When Tl substituting for Ga in La4Ga2Al in R-3m (1 in 8) is calculated with r2SCAN, the density of states within about 0.4 eV of the Fermi level is 0.883 states/eV per atom.